monoclinic lanthanum diarsenide in P2_1/c
functional: HSE06 with spin–orbit coupling
intrinsic thermopower at room temperature with a scattering rate proportional to the density of states: -24 μV K⁻¹
intrinsic thermopower at 600 K with a scattering rate proportional to the density of states: -27 μV K⁻¹
intrinsic thermopower at 900 K with a scattering rate proportional to the density of states: -34 μV K⁻¹

orthorhombic mercury(II) hydroxide fluoride in P2_12_12_1
functional: r2SCAN with spin–orbit coupling
intrinsic thermopower at 900 K with a scattering rate proportional to the density of states: -929 μV K⁻¹

Ag2HgGeTe2S2 in Fmm2
functional: r2SCAN with spin–orbit coupling
remark: The undoped crystal's own electrons and holes change the coefficient by 10 μV/K or more up to 10¹⁹ per cm³ at 300 K, up to 10²⁰ at 600 K and up to 10²⁰ at 900 K, and the second set's often at heavier doping and lower temperature too. Those values, of which some even have their sign reversed, hang on the overlap, and on giving electrons and holes the same relaxation time. r2SCAN can close a real gap. HSE06 gives these bands a gap of 0.43 eV
intrinsic thermopower at room temperature with a scattering rate proportional to the density of states: -53 μV K⁻¹
intrinsic thermopower at 600 K with a scattering rate proportional to the density of states: -36 μV K⁻¹
intrinsic thermopower at 900 K with a scattering rate proportional to the density of states: -33 μV K⁻¹

rhombohedral MgHgSeS in R3m
functional: HSE06 with spin–orbit coupling
intrinsic thermopower at 600 K with a scattering rate proportional to the density of states: -937 μV K⁻¹
intrinsic thermopower at 900 K with a scattering rate proportional to the density of states: -629 μV K⁻¹

rhombohedral Bi2Se2S in R-3m
functional: r2SCAN with spin–orbit coupling
remark: The undoped crystal's own electrons and holes change the coefficient by 10 μV/K or more up to 10¹⁸ per cm³ at 300 K, up to 10¹⁹ at 600 K and up to 10²⁰ at 900 K, and the second set's often at heavier doping and lower temperature too. Those values, of which some even have their sign reversed, hang on the gap, and on giving electrons and holes the same relaxation time. r2SCAN usually makes a gap too narrow. HSE06 gives these bands a gap of 0.13 eV
intrinsic thermopower at room temperature with a scattering rate proportional to the density of states: -35 μV K⁻¹
intrinsic thermopower at 600 K with a scattering rate proportional to the density of states: -44 μV K⁻¹
intrinsic thermopower at 900 K with a scattering rate proportional to the density of states: -47 μV K⁻¹

B1 thulium antimonide
functional: r2SCAN with spin–orbit coupling
remark: The undoped crystal's own electrons and holes change the coefficient by 10 μV/K or more up to 10²¹ per cm³ at 300 K, up to 10²¹ at 600 K and up to 10²¹ at 900 K, and the second set's often at heavier doping and lower temperature too. Those values, of which some even have their sign reversed, hang on the overlap, and on giving electrons and holes the same relaxation time. r2SCAN can close a real gap. In the DFT code and without spin-orbit coupling, HSE06 gives these bands no gap
intrinsic thermopower at room temperature with a scattering rate proportional to the density of states: -4 μV K⁻¹
intrinsic thermopower at 600 K with a scattering rate proportional to the density of states: -6 μV K⁻¹
intrinsic thermopower at 900 K with a scattering rate proportional to the density of states: -8 μV K⁻¹

K5CuSb2 in R-3m
functional: r2SCAN with spin–orbit coupling
remark: The undoped crystal's own electrons and holes change the coefficient by 10 μV/K or more up to 10¹⁸ per cm³ at 900 K, and the second set's often at heavier doping and lower temperature too. Those values hang on the gap, and on giving electrons and holes the same relaxation time. r2SCAN usually makes a gap too narrow. HSE06 gives these bands a gap of 1.34 eV
intrinsic thermopower at 900 K with a scattering rate proportional to the density of states: -682 μV K⁻¹

YScN2 in P4/mmm
functional: HSE06 with spin–orbit coupling
intrinsic thermopower at 600 K with a scattering rate proportional to the density of states: -474 μV K⁻¹
intrinsic thermopower at 900 K with a scattering rate proportional to the density of states: -363 μV K⁻¹

orthorhombic indium aluminum antimonide (InAl4Sb5) in Imm2
functional: r2SCAN with spin–orbit coupling
intrinsic thermopower at 600 K with a scattering rate proportional to the density of states: 465 μV K⁻¹
intrinsic thermopower at 900 K with a scattering rate proportional to the density of states: 318 μV K⁻¹

orthorhombic CdSnSbP in I2_12_12_1
functional: r2SCAN with spin–orbit coupling
remark: The undoped crystal's own electrons and holes change the coefficient by 10 μV/K or more up to 10¹⁸ per cm³ at 300 K, up to 10¹⁹ at 600 K and up to 10²⁰ at 900 K, and the second set's often at heavier doping and lower temperature too. Those values, of which some even have their sign reversed, hang on the gap, and on giving electrons and holes the same relaxation time. r2SCAN usually makes a gap too narrow. HSE06 gives these bands a gap of 0.28 eV
intrinsic thermopower at room temperature with a scattering rate proportional to the density of states: -65 μV K⁻¹
intrinsic thermopower at 600 K with a scattering rate proportional to the density of states: -37 μV K⁻¹
intrinsic thermopower at 900 K with a scattering rate proportional to the density of states: -27 μV K⁻¹

monoclinic lanthanum pentaphosphide in P2_1/m
functional: HSE06 with spin–orbit coupling
intrinsic thermopower at room temperature with a scattering rate proportional to the density of states: 110 μV K⁻¹
intrinsic thermopower at 600 K with a scattering rate proportional to the density of states: -99 μV K⁻¹
intrinsic thermopower at 900 K with a scattering rate proportional to the density of states: -103 μV K⁻¹

hexagonal LiYGa4 intermetallic in P-6m2
functional: r2SCAN with spin–orbit coupling
remark: The undoped crystal's own electrons and holes change the coefficient by 10 μV/K or more up to 10²⁰ per cm³ at 300 K, up to 10²⁰ at 600 K and up to 10²⁰ at 900 K, and the second set's often at heavier doping and lower temperature too. Those values, of which some even have their sign reversed, hang on the overlap, and on giving electrons and holes the same relaxation time. r2SCAN can close a real gap. HSE06 gives these bands no gap
intrinsic thermopower at room temperature with a scattering rate proportional to the density of states: 2 μV K⁻¹
intrinsic thermopower at 600 K with a scattering rate proportional to the density of states: 17 μV K⁻¹
intrinsic thermopower at 900 K with a scattering rate proportional to the density of states: 31 μV K⁻¹

orthorhombic copper gallium oxide in Pna2_1
functional: r2SCAN with spin–orbit coupling
remark: The undoped crystal's own electrons and holes change the coefficient by 10 μV/K or more up to 10²⁰ per cm³ at 600 K and up to 10²¹ at 900 K, and the second set's often at heavier doping and lower temperature too. Those values, of which some even have their sign reversed, hang on the gap, and on giving electrons and holes the same relaxation time. r2SCAN usually makes a gap too narrow. HSE06 gives these bands a gap of 1.53 eV; The holes are so heavy that they may hop rather than move in bands, which the calculation assumes
intrinsic thermopower at room temperature with a scattering rate proportional to the density of states: -832 μV K⁻¹
intrinsic thermopower at 600 K with a scattering rate proportional to the density of states: -407 μV K⁻¹
intrinsic thermopower at 900 K with a scattering rate proportional to the density of states: -274 μV K⁻¹

orthorhombic Hg4Te3Se in Pmn2_1
functional: r2SCAN with spin–orbit coupling
remark: The undoped crystal's own electrons and holes change the coefficient by 10 μV/K or more up to 10¹⁹ per cm³ at 300 K, up to 10²⁰ at 600 K and up to 10²⁰ at 900 K, and the second set's often at heavier doping and lower temperature too. Those values, of which some even have their sign reversed, hang on the gap, and on giving electrons and holes the same relaxation time. r2SCAN usually makes a gap too narrow. HSE06 gives these bands no gap
intrinsic thermopower at room temperature with a scattering rate proportional to the density of states: -124 μV K⁻¹
intrinsic thermopower at 600 K with a scattering rate proportional to the density of states: -100 μV K⁻¹
intrinsic thermopower at 900 K with a scattering rate proportional to the density of states: -86 μV K⁻¹

monoclinic palladium vanadium oxide (PdV2O6) in C2/c
functional: r2SCAN with spin–orbit coupling
remark: The undoped crystal's own electrons and holes change the coefficient by 10 μV/K or more up to 10¹⁸ per cm³ at 600 K and up to 10¹⁹ at 900 K, and the second set's often at heavier doping and lower temperature too. Those values hang on the gap, and on giving electrons and holes the same relaxation time. r2SCAN usually makes a gap too narrow. HSE06 gives these bands a gap of 1.99 eV
intrinsic thermopower at 600 K with a scattering rate proportional to the density of states: 246 μV K⁻¹
intrinsic thermopower at 900 K with a scattering rate proportional to the density of states: 258 μV K⁻¹

rhombohedral lithium yttrium selenide (LiYSe2) in R-3m
functional: r2SCAN with spin–orbit coupling
intrinsic thermopower at 900 K with a scattering rate proportional to the density of states: -426 μV K⁻¹